Q: What does LDA give for BaIrF6 (R-3m)?
A: The elastic constant C12 is 68.74 GPa, the elastic constant C13 is 63.44 GPa, the elastic constant C33 is 167.3 GPa, the elastic constant C44 is 19.89 GPa, the Poisson's ratio (Hill average) is 0.359 and the longitudinal speed of sound in a polycrystal is 4.418 km/s.